1. polar orthorhombic ZrO2 (space group 29) with a cation-site Ce fraction of 12.5%, fully relaxed, one Zr28Ce4O64 SQS, uniform shift-across (SA) switching path through Pbcm, O passing through the cation planes: LDA (remark: the same calculation in r2SCAN+rVV10 missed its lab check; real films switch at far lower fields) intrinsic coercive field from the maximum slope of the switching path, forward 13.4 MV/cm, intrinsic coercive field from the maximum slope of the switching path, backward 13.4 MV/cm
2. non-crystalline HfO2 with 6.7 surface OH groups per square nanometer, reaction nPrCOOH → C4H7O2* + H* (by O-H scission; nPrCOOH = butanoic acid), cell footprint 1.19 nm², gas pressure set to 10 Pa: transition-state theory on HSE06-D3(BJ)//r2SCAN+rVV10 (remark: r2SCAN+rVV10 missed its lab check on sticking probabilities; no saddle was found; one patch of a glass that a learned potential made; other bonds change too; the product can fall back, so it assumes a further step that takes 1 s) log10 of the site-normalized net reaction rate in s⁻¹ at 150 °C, with competing channels neglected 4.2, log10 of the site-normalized net reaction rate in s⁻¹ at 250 °C, with competing channels neglected 1.0, log10 of the site-normalized net reaction rate in s⁻¹ at 350 °C, with competing channels neglected -1.4, log10 of the site-normalized net reaction rate in s⁻¹ at 450 °C, with competing channels neglected -3.2
3. W(110) bearing 3.5 terrace Cl per nm², etch step *WOCl + *Cl → WOCl2(g) (the W is an adatom, and takes Cl from the terrace), surface unit cell of 1.13 nm²: rev-vdW-DF2//r2SCAN+rVV10 (remark: not checked against measurements; the open-shell product is less sure) effective activation energy Ea,eff (largest uphill climb from any state to a later one, desorption included) 6.05 eV
4. Al(Me-amd)Cl* → AlCl* + Me-amd* on the Al/Co-terminated CoAl(110) surface, Me-amd: N,N'-dimethylacetamidinate: r2SCAN+rVV10//rev-vdW-DF2 (remark: this method puts whole depositions too far uphill; the slab's lower magnetic state isn't used) ΔEr (each adsorbed species calculated separately) -0.14 eV
5. Be-substituted InAs (F-43m, 3.12% Be occupancy on the In site, 5.6×10²⁰ cm⁻³), non-SOC calculation, ordered array of charge-neutral dopants, undoped r2SCAN+rVV10 cell parameters: r2SCAN (remark: not checked against measurements) band velocity at EF normalised to the undoped value after correction for band folding by the dopant array 0.97, Bloch spectral weight of the unfolded band at the Fermi level EF 98 %, contribution of beryllium orbitals to the band on the Fermi surface (FS) 0.4 %, host band weight on the substitution site before doping (at the Fermi surface) 0.8 %
6. antipolar orthorhombic (Pbca) HfO2 with Mg on 3.12% of the cation sites and compensating vacancies on 1.56% of the O sites, clamped to the polar phase's (001) plane at +3% biaxial strain, in its own lowest orientation, one quasi-random Hf31MgO63 cell: r2SCAN+rVV10 Q_Bader(Mg), mean 1.77 e, Q_Bader(Hf), mean 2.73 e, Q_Bader(O), mean -1.37 e
7. platinum (space group Fm-3m), free-standing (111) slab, 1.13 nm thick,, thickness of 5 atomic planes: RPBE on rescaled PBEsol geometries (remark: this method missed its lab check on elements' work functions) workfunction ϕ 5.52 eV
8. amorphous multicomponent oxide with In, Ga and Zn cations in a mole ratio of 1:1:2, In atom (neighbours O at 2.05, 2.12, 2.16, 2.24, 2.25 and 2.33 Å; nearest metal Zn at 3.01 Å; 4.72 Å from the defect) at an O vacancy holding two H (charge +1; as H2; the missing O was bonded to 2 In and 2 Zn; nearest metals In at 2.1 Å, Zn at 2.3 Å, In at 2.6 Å, Zn at 3.0 Å and Ga at 3.4 Å): HSE06 on r2SCAN geometries (remark: a learned potential made the glass; it may ionize in a larger cell; this form is never the stable one in HSE06) local s spin magnetization inside the PAW sphere 0.006 electrons, p contribution to the atom's net spin in its projector augmented-wave (PAW) sphere 0.002 electrons, net spin of d character in the atom's projector augmented-wave sphere 0.001 electrons
9. the gas-phase reaction MoO2HI → MoO2 + HI: PBE0-D3(BJ) magnitude of the imaginary frequency at the transition state 616 cm^-1, breaking Mo-H bond length in the transition state 2.758 Å, breaking Mo-I bond length in the transition state 2.826 Å, interatomic distance between iodine and hydrogen in the transition state, for the bond that forms 1.646 Å
10. clean (110) surface of RuAl, surface Ru atom (bonded to 6 Al and 4 Ru, and to C and O of the adsorbate; 0.1 Å above the adsorbate-free surface's top heavy atom; one of 2 alike) beside intact adsorbed Co(CO)3(NO), coverage 1.00 × 10¹⁴ cm⁻²: r2SCAN ΔSCF on r2SCAN+rVV10 geometries (remark: its lab check passed, but had no case like this; at best metastable, as a reacted form is lower) Ru 3d5/2 core-level shift with respect to the substrate line 0.19 eV, initial-state term of ΔEB(Ru 3d5/2) relative to the substrate line 0.25 eV, ΔBE_final(Ru 3d5/2) vs. substrate peak -0.06 eV
11. diamond cubic elemental silicon, substitutional niobium dopant (Nb(Si)), net spin moment: 0 μB for charge +1, 1 μB for charge 0: r2SCAN (remark: such energies were too low in their lab check) vertical optical emission energy, conduction band to defect, charge +1 before capture 0.29 eV, Franck-Condon photoionization energy for hole release from charge +1 0.49 eV
12. amorphous multicomponent oxide with In, Ga and Zn cations in a mole ratio of 1:3:2, O atom (bonded to 1 In and 2 Ga at 1.83 to 2.25 Å), pristine, quenched model 3: r2SCAN with semicore states (remark: such values missed their lab check; a learned potential made the glass) ¹⁷O quadrupole coupling constant (C_Q) -4.12 MHz
13. nickel (111) surface with adsorbed OH, 0.85 nm² surface supercell: RPBE//rev-vdW-DF2 (remark: not checked against measurements) average formation energy per adsorbate at a coverage of 1.2 nm⁻², relative to gas-phase H2O and H2 0.16 eV, average formation energy per adsorbate at a coverage of 4.7 nm⁻², relative to gas-phase H2O and H2 0.25 eV, average formation energy per adsorbate at a coverage of 7.1 nm⁻², relative to gas-phase H2O and H2 0.26 eV, average formation energy per adsorbate at a coverage of 9.4 nm⁻², relative to gas-phase H2O and H2 0.33 eV
14. wurtzite zinc monoxide, interstitial hydrogen atom complexed with an oxygen-site vacancy (H(i)–V(O)), M_tot = 0 μ_B at q = +3, M_tot = 1 μ_B at q = +2, metastable state at q = +3: DD-r2SCAN (remark: one charge is never the lowest (negative U); the pair isn't bound at some charges; one vibration describes it poorly; such barriers missed their lab check, and real ones can be far lower) hole capture barrier Eb (classical, CCD, initial charge state q = +2) 0.06 eV
15. amorphous multicomponent oxide with In, Ga and Zn cations in a mole ratio of 3:2:1, O atom (neighbours Ga at 1.80 Å (which has 4 O), In at 2.13 Å (6 O), In at 2.23 Å (5 O), Zn at 2.36 Å (4 O); 2.6 Å from the defect) at an O vacancy holding two H (charge 0; as two H on metals; the missing O was bonded to 2 In and 1 Zn; nearest metals In at 2.0 Å, Zn at 2.3 Å, In at 2.4 Å, Ga at 2.8 Å and Ga at 3.4 Å): LAK on r2SCAN geometries (remark: such values missed their lab check; a learned potential made the glass) ¹⁷O quadrupole coupling constant (C_Q) -3.39 MHz, asymmetry parameter of the nuclear quadrupole interaction 0.67
16. amorphous Al2O3 with 7.2 F per nm², reaction Ru(tmm)(CO)3 → Ru(tmm)(CO)2* + CO (Ru(tmm)(CO)3 = tricarbonyl(trimethylenemethane)ruthenium), 1.11 nm² cell: r2SCAN+rVV10 (remark: not checked against measurements; one patch of a glass that a learned potential made; the slab has a lower form) reaction energy before product desorption, relative to the separated reactants 0.23 eV, ΔE, separated reactants → separated products 0.47 eV, ΔE_des (gaseous product) 0.23 eV